Simulation summary

rhombohedral In1 Si1 Te3 (R3̄, rhombohedral), temperature: 600, bands: hse06, carriers: electrons, doping: 19 by AMSET without the carriers' screening of phonons (r²SCAN's bands fitted to HSE06's, with spin-orbit coupling) -> electron POP scattering rate at 600 K (undoped crystal) 118.4 per ps, S (AMSET, ne = 10¹⁹ cm⁻³, T = 600 K) -424 μV K⁻¹
orthorhombic cadmium zinc arsenide (CdZnAs₄) (F222, orthorhombic), temperature: 600, bands: hse06, carriers: electrons, doping: 19 by AMSET without the carriers' screening of phonons (r²SCAN's bands fitted to HSE06's, with spin-orbit coupling) -> electron POP scattering rate at 600 K (undoped crystal) 46.5 per ps, S (AMSET, ne = 10¹⁹ cm⁻³, T = 600 K) -269 μV K⁻¹